Benchmark for MgCu2-type YbFe2

Lattice constant a. Calculations give 7.303 Å with DFT-r2SCAN. In the lab it is 7.244 Å (C15 Laves, X-ray diffraction) and 7.239 Å (MgCu2 type (C15)).